Within r²SCAN, Ni$_3$AlTe$_4$ (nickel aluminum telluride) (I-42m) is found to have a density of states within about 0.4 eV of the Fermi level of 0.812 states/eV per atom.
Within optB88-vdW, intermetallic AgAl$_6$ (R-3m) is found to have a density of states within about 0.4 eV of the Fermi level of 0.341 states/eV per atom.
Within HSE06, the V$_{O}^{0}$ defect (site 2 of 2) in LiRuO$_3$ (lithium ruthenium oxide) (C2/m) (30-atom cell) is found to have a density of states within about 0.4 eV of the Fermi level of 0.266 states/eV per atom.
TaFe4In (F-43m) was studied in r²SCAN, where its density of states within about 0.4 eV of the Fermi level equals 0.633 states/eV per atom, its spin polarisation near the Fermi level equals -7.58 % and its largest spin moment on one atom equals 2.401 μB.
Within SOGGA, intermetallic Hf$_5$Zr$_7$Fe$_2$Ni$_2$ (C2) is found to have a density of states within about 0.4 eV of the Fermi level of 1.056 states/eV per atom, a spin polarisation near the Fermi level of -1.50 % and a largest spin moment on one atom of 0.368 μB.
Within HSE06, a neutral vanadium-on-Nb antisite in NbVGe2Sb2 (P4mm, tetragonal) (24-atom cell) is found to have a density of states within about 0.4 eV of the Fermi level of 0.195 states/eV per atom.
The In$_{Mg}$ defect in intermetallic Mg$_2$HfPd$_9$ (P4/mmm) (1 in 4) was studied in r²SCAN, where its density of states within about 0.4 eV of the Fermi level equals 0.701 states/eV per atom.
Within mTASK, spinel Yb$_2$MnS$_4$ (remark: 4f moments left out) is found to have a density of states within about 0.4 eV of the Fermi level of 0.000 states/eV per atom and a largest spin moment on one atom of 4.501 μB.
The Mo$_{V}$ defect in VRu$_2$Si (vanadium ruthenium silicide) (P4/mmm) (1 in 8) was studied in r2SCAN+rVV10 (remark: doubtful), where its density of states within about 0.4 eV of the Fermi level equals 0.670 states/eV per atom and its spin polarisation near the Fermi level equals 62.60 %.
The Si$_{Ge}^{0}$ defect (site 5 of 7) in Ge$_7$Si$_4$C (Cm) (36-atom cell) was studied in GFN1-xTB (tight binding), where its density of states within about 0.4 eV of the Fermi level equals 0.124 states/eV per atom.
Within HSE06, the Ag$_{Ni}$ defect in Zr$_2$PdNiCu$_2$In$_2$ (P-4m2) (1 in 4) is found to have a density of states within about 0.4 eV of the Fermi level of 0.264 states/eV per atom.
rock-salt YSe (Fm-3m) was studied in AM05, where its density of states within about 0.4 eV of the Fermi level equals 0.472 states/eV per atom.
A neutral Sc-on-Y antisite in Y2ScNiCu2Al3 (Amm2) (36-atom cell) was studied in GGA-PBEsol, where its density of states within about 0.4 eV of the Fermi level equals 0.723 states/eV per atom.
Within LDA, HfTiTe$_4$ (hafnium titanium telluride) (P2/m) (remark: doubtful) is found to have a density of states within about 0.4 eV of the Fermi level of 0.440 states/eV per atom.
intermetallic Sr$_6$Cu$_5$AgZn$_6$ (P-6) was studied in HSE06, where its density of states within about 0.4 eV of the Fermi level equals 0.493 states/eV per atom.
TaNbCu3Al3 (P4mm, tetragonal) was studied in AM05, where its density of states within about 0.4 eV of the Fermi level equals 0.556 states/eV per atom.